Calculated properties

r2SCAN+rVV10 predicts that Ni/Cu(111) (single adatom) (remark: this method missed its lab check on metal adatoms) has an adsorption energy relative to the free atom (negative = bound) of -3.138 eV.